DFT results

compound & space group & case & theory & result \\
\hline
Zr3In2Si & P4/mmm & on the lattice of Zr3In2Al & LDA+SOC & density of states within about 0.2 eV of the Fermi level 0.633 states/eV per atom \\
Pt4PdAu & P2/m & - & HSE06 & volume 15.5 Å³ per atom \\
β-SrCN$_2$ & R$\bar{3}$m & P = 4 GPa & TPSS & mean electron mass 0.58 electron masses \\
A15 Ti$_3$Hg & - & - & rMS-RPBEl & energy of formation -0.21 eV per atom \\
rhombohedral Ta$_2$V$_3$Cr & R$\bar{3}$m & - & PBEsol & volume 14.3 Å³ per atom \\
trigonal AlSiP & P3m1 & -3% uniaxial strain parallel to [0001] & GW (G0W0@r²SCAN) & calculated band gap 1.65 eV \\
TiSiC2 & P-4m2 & - & PBEsol & energy of formation -0.04 eV per atom \\
hexagonal InCu & P6$_3$/mmc & P = 20 GPa & HSE06 & volume 16.0 Å³ per atom \\